Simulation summary

1. hexagonal GaN (P63mc) in which Hf substitutes for 1.39% of the Ga (dopant concentration 6.1×10²⁰ cm⁻³), non-SOC calculation, ordered array of neutral impurities, host at its undoped r2SCAN lattice constants: r2SCAN (remark: not checked against measurements) mean energy of the Hf d level in the conduction band (above the valence band edge) 4.49 eV, bottom of the Hf d level in the conduction band (above the valence band edge) 4.30 eV, top of the Hf d level in the conduction band (above the valence band edge) 4.74 eV, filling of the Hf d level in the conduction band 0.0 %, share on Hf of the Hf d level in the conduction band 43 %